Simulation summary

- TiHfO4 (I41/a), on the lattice of TiGeO4: DFT-HSE06 (remark: without LO-TO splitting) highest-frequency Γ mode without LO–TO splitting 895 1/cm
- Hf$_{3}$Rh$_{2}$Cu (P4/mmm, #123): DFT-r2SCAN atomic volume 17.0 Å³ per atom